Simulation summary

Within rev-vdW-DF2, TiCl4 adsorbed on bare θ-TaN(0001), ending in Ta (coverage 1.12 per nm², reacted: split into TiCl2 (on Ta) and 2 × Cl (on Ta), 2 Ti-Cl bonds opened) (remark: the same calculation in r2SCAN+rVV10 missed its lab check; the surface is metastable, as it has a lower form; other products may be lower) is found to have a reactive adsorption energy from the gas (negative if exothermic) of -4.93 eV.

AlMe3 adsorbed on fluorinated rutile SnO2(110), with 4.7 terminal F and 4.7 bridging F per nm² (coverage 0.78 per nm², reacted: its Al on 2 F, rearranged, and in the adsorbate 1 Al-C bond opened and 1 C-C bond formed) was studied in r2SCAN+rVV10 (remark: not checked against measurements; electrons probably enter the slab's conduction band, so it's sensitive to the cell and method; depends on the slab's thickness; counts from the monomer, though the vapour can be largely dimers), where its reactive adsorption energy from the gas (negative if exothermic) equals -3.64 eV.

Within vdW-DF2, AlMe2Cl on clean Ni(100) (coverage 1.04 per nm², reacted: split into AlCH3 (on Ni), CH3 (on Ni) and Cl (on Ni), 1 Al-C and 1 Al-Cl bonds opened) (remark: the same calculation in r2SCAN+rVV10 missed its lab check; counts from the monomer, though the vapour can be largely dimers; other products may be lower) is found to have a reactive adsorption energy from the gas (negative if exothermic) of -1.14 eV.

SiF₄ on unpassivated, bare W(110) (coverage 0.88 per nm², reacted: split into SiF3 (on W) and F (on W), 1 Si-F bond opened) was studied in vdW-DF2 (remark: the same calculation in r2SCAN+rVV10 missed its lab check; other products may be lower), where its reactive adsorption energy from the gas (negative if exothermic) equals -0.71 eV.

SiH₂Cl₂ on fluorinated rutile TiO₂(110) (5.2 terminal F and 5.2 bridging F per nm²) (coverage 0.87 per nm², reacted: split into SiHF2Cl (with F2 from the surface, unbound) and HCl (unbound), 1 Si-H and 1 Si-Cl bonds opened and 1 Cl-H bond formed) was studied in HSE06-D3//r2SCAN+rVV10 (remark: not checked against measurements; electrons probably enter the slab's conduction band, so it's sensitive to the cell and method; depends on the slab's thickness; the surface is metastable, as it has a lower form; other products may be lower), where its reactive adsorption energy from the gas (negative if exothermic) equals -1.54 eV.

Within RPBE-D3//r2SCAN+rVV10, NH2 adsorbed on Ge(100)-(2×1), with one H on each dimer atom (coverage 0.78 per nm², reacted: NH3 (with H from the surface, unbound)) (remark: not checked against measurements; other products may be lower) is found to have a reactive adsorption energy from the gas (negative if exothermic) of -2.03 eV.

Within r2SCAN+rVV10, Ru(EtCp)2 adsorbed on bare Ir(111) (coverage 0.98 per nm², reacted: split into RuC14H17 (on Ir) and H (on Ir), 4 Ru-C, 1 C-C and 1 C-H bonds opened) (remark: this method missed its lab check; other products may be lower) is found to have a reactive adsorption energy from the gas (negative if exothermic) of -3.94 eV.

SiH(NMe2)3 adsorbed on bare bixbyite Y2O3(111) (coverage 0.52 per nm², reacted: split into SiC6H18N3 (on O and Y) and H (on Y), 1 Si-H bond opened) was studied in rev-vdW-DF2//r2SCAN+rVV10 (remark: not checked against measurements; other products may be lower), where its reactive adsorption energy from the gas (negative if exothermic) equals -2.16 eV.

SiH3(NMe2) adsorbed on bare α-MoO3(010) (coverage 0.77 per nm², reacted: its Si on 2 O, rearranged, and in the adsorbate 1 Si-H bond opened and 1 N-H bond formed) was studied in rev-vdW-DF2//r2SCAN+rVV10 (remark: not checked against measurements; electrons probably enter the slab's conduction band, so it's sensitive to the cell and method; other products may be lower), where its reactive adsorption energy from the gas (negative if exothermic) equals -2.69 eV.

Si₂Cl₆ on unpassivated NiSi(010) in Pnma notation (short axis = b) (coverage 0.89 per nm², reacted: split into Si2Cl4 (on Ni and Si) and 2 × Cl (on Si), 2 Si-Cl bonds opened) was studied in vdW-DF2 (remark: not checked against measurements; the thin slab distorts; the surface is metastable, as it has a lower form; other products may be lower), where its reactive adsorption energy from the gas (negative if exothermic) equals -1.74 eV.

Within vdW-DF2, SF₆ on the 0.25 ML hcp-O (2×2) precovered Ru(0001) surface (coverage 0.99 per nm², reacted: split into SF3 (unbound) and 3 × F (on Ru), 3 S-F bonds opened) (remark: not checked against measurements; other products may be lower) is found to have a reactive adsorption energy from the gas (negative if exothermic) of -3.08 eV.

O₃ adsorbed on chlorinated m-HfO₂(1̄11) (2.3 nm⁻² terminal Cl, 6.9 nm⁻² bridging Cl) (coverage 0.76 per nm², reacted: split into O2Cl (with Cl from the surface, unbound) and O (on Hf), 1 O-O bond opened) was studied in ωB97M-V//r2SCAN+rVV10 (remark: not checked against measurements; other products may be lower), where its reactive adsorption energy from the gas (negative if exothermic) equals 0.13 eV.

Within RPBE-D3//r2SCAN+rVV10, HCl adsorbed on bare hexagonal La2O3(0001) (coverage 0.83 per nm², reacted: split into Cl (on La) and H (on O), 1 Cl-H bond opened) (remark: not checked against measurements; other products may be lower) is found to have a reactive adsorption energy from the gas (negative if exothermic) of -1.61 eV.

Within RPBE-D3//r2SCAN+rVV10, HfCp(NMe2)3 adsorbed on Si(100)-(2×1), with one F on each dimer atom (coverage 0.85 per nm², reacted: split into HfC9H17N2F (with F from the surface, unbound) and C2H6N (on Si), 1 Hf-N bond opened) (remark: not checked against measurements; other products may be lower) is found to have a reactive adsorption energy from the gas (negative if exothermic) of -1.48 eV.

Within r2SCAN+rVV10, SiHCl₃/α-Al₂O₃(0001) (clean surface) (coverage 0.73 per nm², reacted: split into SiHCl2 (on Al and O) and Cl (on Al), 1 Si-Cl bond opened) (remark: not checked against measurements; other products may be lower) is found to have a reactive adsorption energy from the gas (negative if exothermic) of -2.11 eV.

SiF₂ adsorbed on α-cristobalite SiO₂(101) with 2.4 × 10¹⁴ OSiMe3 and 2.4 × 10¹⁴ OH per cm² (coverage 0.61 per nm², reacted: SiCH3F2 (with CH3 from the surface, on Si)) was studied in rev-vdW-DF2//r2SCAN+rVV10 (remark: not checked against measurements; one of several forms of this termination; other products may be lower), where its reactive adsorption energy from the gas (negative if exothermic) equals -1.44 eV.

AlMe2Cl adsorbed on fluorinated bixbyite In2O3(111), with 3.4 bridging F per nm² (coverage 0.56 per nm², reacted: split into AlC2H6 (on F and O) and Cl (on In), 1 Al-Cl bond opened) was studied in HSE06-D3//r2SCAN+rVV10 (remark: not checked against measurements; counts from the monomer, though the vapour can be largely dimers; other products may be lower), where its reactive adsorption energy from the gas (negative if exothermic) equals -2.75 eV.

Within ωB97M-V//r2SCAN+rVV10, SiH2Cl2 adsorbed on bare β-Si3N4(0001) (coverage 0.67 per nm², reacted: split into SiH2Cl (on N and Si) and Cl (on Si), 1 Si-Cl bond opened) (remark: not checked against measurements; the surface is metastable, as it has a lower form; other products may be lower) is found to have a reactive adsorption energy from the gas (negative if exothermic) of -4.13 eV.

HF on an amorphous InGaZnO₄ film surface with [OH] = 6.9 nm⁻² (coverage 0.86 per nm², reacted: split into F (on Ga) and H (on O), 1 F-H bond opened) was studied in rev-vdW-DF2//r2SCAN+rVV10 (remark: not checked against measurements; one small patch, and a learned potential made the glass; the surface is metastable, as it has a lower form; other products may be lower), where its reactive adsorption energy from the gas (negative if exothermic) equals -1.50 eV.

SiH₄ adsorbate on a clean wurtzite ZnO(101̄0) slab (coverage 0.75 per nm², reacted: split into SiH3 (on O) and H (on Zn), 1 Si-H bond opened) was studied in HSE06-D3//r2SCAN+rVV10 (remark: not checked against measurements; other products may be lower), where its reactive adsorption energy from the gas (negative if exothermic) equals -1.67 eV.

Within r2SCAN+rVV10, SF₆ on a TiN(111) slab whose next N layer is fully exchanged for O (coverage 1.08 per nm², reacted: split into SF4 (on Ti) and 2 × F (on Ti), 2 S-F bonds opened) (remark: not checked against measurements; an idealized termination; other products may be lower) is found to have a reactive adsorption energy from the gas (negative if exothermic) of -3.30 eV.

Within r2SCAN+rVV10, trisilylamine adsorbed on Si0.5Ge0.5(100)-(2×1), with one Cl on each dimer atom (coverage 0.82 per nm², reacted: split into Si3NH8Cl (with Cl from the surface, unbound) and H (on Ge), 1 Si-H bond opened) (remark: not checked against measurements; one random arrangement of the alloy; other products may be lower) is found to have a reactive adsorption energy from the gas (negative if exothermic) of -0.83 eV.

Within RPBE-D3//r2SCAN+rVV10, HCl adsorbed on hydroxylated MgO(111), with 13.1 bridging OH per nm² (coverage 1.09 per nm², reacted: split into Cl (unbound) and H (on O), 1 Cl-H bond opened) (remark: not checked against measurements; other products may be lower) is found to have a reactive adsorption energy from the gas (negative if exothermic) of -1.16 eV.

SiCl₄ on an initially clean (110) surface of IrO₂ (coverage 0.83 per nm², reacted: split into SiCl3 (on Ir and O) and Cl (on Ir), 1 Si-Cl bond opened) was studied in rev-vdW-DF2 (remark: the same calculation in r2SCAN+rVV10 missed its lab check; the thin slab distorts; other products may be lower), where its reactive adsorption energy from the gas (negative if exothermic) equals -3.51 eV.

H₂S on a GaAs(110) slab terminated by one OH per top Ga atom and one H per top As atom (coverage 0.74 per nm², reacted: split into SH (on Ga) and H (on O), 1 S-H bond opened) was studied in ωB97M-V//r2SCAN+rVV10 (remark: not checked against measurements; the surface is metastable, as it has a lower form; other products may be lower), where its reactive adsorption energy from the gas (negative if exothermic) equals -0.58 eV.

Si2Cl6 adsorbed on bare InP(110) (coverage 0.68 per nm², reacted: split into Si2Cl5 (on P) and Cl (on In), 1 Si-Cl bond opened) was studied in ωB97M-V//r2SCAN+rVV10 (remark: the same calculation in r2SCAN+rVV10 missed its lab check; other products may be lower), where its reactive adsorption energy from the gas (negative if exothermic) equals -1.87 eV.

Within rev-vdW-DF2, Hf(MeCp)2Me(OMe) adsorbed on bare Co(0001) (coverage 0.68 per nm², reacted: split into HfC13H17O (on Co) and CH3 (on Co), 3 Hf-C bonds opened) (remark: the same calculation in r2SCAN+rVV10 missed its lab check; other products may be lower) is found to have a reactive adsorption energy from the gas (negative if exothermic) of -1.53 eV.

Within r2SCAN+rVV10, Cl₂ on clean monoclinic ZrO₂(1̄11) (coverage 0.75 per nm², reacted: split into Cl (on O) and Cl (on Zr), 1 Cl-Cl bond opened) (remark: not checked against measurements; other products may be lower) is found to have a reactive adsorption energy from the gas (negative if exothermic) of -1.52 eV.

Within RPBE, HCl on an initially clean (100) surface of TiC (coverage 0.82 per nm², reacted: split into Cl (on Ti) and H (on C), 1 Cl-H bond opened) (remark: the same calculation in r2SCAN+rVV10 missed its lab check) is found to have a reactive adsorption energy from the gas (negative if exothermic) of -1.17 eV.

Within vdW-DF2, H₂S adsorbed on the bare W₂N(001) surface (tetragonal, β-Mo₂N structure) (coverage 0.68 per nm², reacted: split into S (on W) and 2 × H (on W), 2 S-H bonds opened) (remark: the same calculation in r2SCAN+rVV10 missed its lab check; the product may have another structure in this method; the clean slab may have lower forms; the surface is metastable, as it has a lower form; other products may be lower) is found to have a reactive adsorption energy from the gas (negative if exothermic) of -3.21 eV.

SiCl4 adsorbed on bare ZrN(100) (coverage 0.73 per nm², reacted: split into SiCl3 (on Zr) and Cl (on Zr), 1 Si-Cl bond opened) was studied in vdW-DF2 (remark: the same calculation in r2SCAN+rVV10 missed its lab check; other products may be lower), where its reactive adsorption energy from the gas (negative if exothermic) equals -4.02 eV.

O3 adsorbed on GaN(0001), with NH2 on three in four of the top Ga atoms and NH3 on the rest (coverage 0.95 per nm², reacted: split into O (on N) and O2 (unbound), 1 O-O bond opened) was studied in RPBE-D3//r2SCAN+rVV10 (remark: not checked against measurements; the slab has an unscreened polarization field; other products may be lower), where its reactive adsorption energy from the gas (negative if exothermic) equals -1.62 eV.